According to DFT (LDA), A15 Ta3Au in Pm-3n has a density of states within about 0.2 eV of the Fermi level of 1.355 states/eV per atom.

At the DFT (LDA) level, Ca3CdO4 in Pmmm shows a median energy of the optical transitions of 7.636 eV.

At the DFT-PBEsol level, orthorhombic ordered Ge0.5Si0.5O2 in Cmmm, orthorhombic (at the lattice parameters of SnSiO4) shows a shear modulus (Hill average) of 106.2 GPa, a Young's modulus (Hill average) of 243.4 GPa, a Poisson's ratio (Hill average) of 0.146, a longitudinal speed of sound in a polycrystal of 7.467 km/s and a transverse speed of sound in a polycrystal of 4.809 km/s.

According to r2SCAN+D3(BJ), orthorhombic C14H8N2Se3 in Pca21, orthorhombic (remark: doubtful: the cell isn't fully relaxed) has a hole mass (harmonic mean over directions) of 3.586 m_e.

At the DFT-PBEsol level, trigonal Y2Pt4MgGa in P-3m1, trigonal shows a volume of 18.6 Å³/atom.

At the PET-OMat-S (machine-learned potential) level, orthorhombic GaB2As2Sb in Imm2, orthorhombic ((100) plane strained biaxially by +1%) shows a volume of 18.4 Å³/atom.

According to DFT-PBEsol, rhombohedral KZn2BO3F2 in R32, rhombohedral (remark: without LO-TO splitting) has a highest zone-center phonon of 1267 cm-1.

According to DFT-PBEsol, hexagonal Co6BSn2 in P-62m, hexagonal (at the lattice parameters of Co6BGe2) has a density of states within about 0.2 eV of the Fermi level of 1.079 states/eV per atom, a spin polarisation near the Fermi level of -40.94 % and a largest spin moment on one atom of 0.864 μB.

At the DFT-PBEsol level, cubic Cu3IrGa8 in Pm-3m, cubic shows a longitudinal speed of sound in a polycrystal of 4.183 km/s, a transverse speed of sound in a polycrystal of 1.961 km/s and an elastic Debye temperature of 260.6 K.

According to N12-SX, rhombohedral Sc5CuSe6S2 in R3m, rhombohedral ((0001) plane strained biaxially by +0.5%) has a computed band gap of 1.88 eV.

At the DFT-PBEsol level, TaNbPt in Fmmm (remark: without LO-TO splitting) shows a highest zone-center phonon of 275 cm-1.

According to DFT-r2SCAN, rhombohedral ordered Ga0.75Al0.25P0.25Sb0.75 in R3m, rhombohedral has a volume of 26.8 Å³/atom.

At the Hartree-Fock level, monoclinic MgVSe2 in C2/m, monoclinic shows a magnetic moment of 0.00 μB/atom.

At the DFT-PBEsol level, rhombohedral Ag3In4 in R-3m, rhombohedral (remark: doubtful: the k-mesh, or the interpolation on it, may be too coarse) shows a density of states within about 0.2 eV of the Fermi level of 0.354 states/eV per atom.

According to DFT-HSE06, β-aluminum titanate in Cmcm, orthorhombic (uniaxial strain ∥ [001]: +2%) has a computed band gap of 4.76 eV.

According to r2SCAN+D3(BJ)-ATM, triclinic C10H8Cl2CuI2N2 in P-1, triclinic has a magnetic moment of 0.04 μB/atom.